Computed values

| formula | space group | functional | result |
|---|---|---|---|
| monoclinic La₃CuSe₆ | P2₁/m | r2SCAN+rVV10 | energy above hull (E_hull) 9 meV atom⁻¹; crystal binding energy relative to isolated atoms 5.14 eV atom⁻¹; volumetric mass density 6.14 g/cm³ |
| Ba3P2O | Pbam | r2SCAN+rVV10 | nearest-neighbour P–P distance 2.24 Å; NN Ba–O separation 2.53 Å |